First-principles data

compound, symmetry, theory, result, experimental value
CaMg₂F₆, C2/m, r2SCAN meta-GGA, density 2.87 g/cm³; energy above competing phases 41 meV/atom; cohesive energy 5.13 eV/atom, -
Mg₂SnGeAs₄, I4̄, r²SCAN+rVV10, density 4.33 g/cm³; energy above competing phases 10 meV/atom; cohesive energy 3.29 eV/atom, -
CuAl2S4, Fd-3m, r²SCAN+rVV10, density 3.40 g/cm³; energy above competing phases 38 meV/atom; cohesive energy 4.39 eV/atom; states at Fermi level 0.55 per eV per atom, -
niobium tin carbide MAX phase, P6₃/mmc, r2SCAN meta-GGA, density 8.26 g/cm³; energy above competing phases -32 meV/atom; cohesive energy 6.42 eV/atom; states at Fermi level 0.41 per eV per atom, density = 8.4 g/cm³ (theoretical density from lattice parameters)
Lu₂TiO₅, Cmcm, r²SCAN+rVV10, density 7.21 g/cm³; energy above competing phases 79 meV/atom; cohesive energy 7.22 eV/atom, -
SrBiMnFeO₆, R3, r²SCAN+U, density 7.15 g/cm³; energy above competing phases 8 meV/atom, -
CaHf₃N₄, P6₃/mmc, r2SCAN meta-GGA, density 10.71 g/cm³; energy above competing phases 25 meV/atom; cohesive energy 6.89 eV/atom; states at Fermi level 0.19 per eV per atom, -
Mn₄Nb₂O₉, P3̄c1, r2SCAN meta-GGA, density 5.28 g/cm³; energy above competing phases -16 meV/atom; cohesive energy 5.86 eV/atom, "density = 5.19 g/cm³ (298 K, X-ray density)"
Hf2Te3, R-3, r²SCAN+rVV10, density 8.91 g/cm³; energy above competing phases 11 meV/atom; cohesive energy 5.08 eV/atom; states at Fermi level 0.37 per eV per atom, -
SmNi₄As₂, P4₂/mnm, r2SCAN meta-GGA, density 8.95 g/cm³; energy above competing phases 24 meV/atom; states at Fermi level 0.79 per eV per atom, -
zinc-blende beryllium polonide, -, r²SCAN+rVV10, density 7.25 g/cm³; energy above competing phases -105 meV/atom; cohesive energy 3.28 eV/atom, density = 7.3 g/cm³ (sphalerite)
CdGaSbTe, R3m, r2SCAN meta-GGA, density 5.62 g/cm³; energy above competing phases 43 meV/atom; cohesive energy 2.53 eV/atom, -